DFT results

## bismuth niobate (#15), (010) facet, film 16.8 angstroms in thickness
PBEsol results
E_surf: 0.92 J/m²

## ZnIn2GeN4 (#121), (100) facet, film 9.5 angstroms in thickness
r2SCAN+D3(BJ)-ATM results
remark: doubtful: it includes the strain energy of another functional's geometry
E_surf: 2.68 J/m²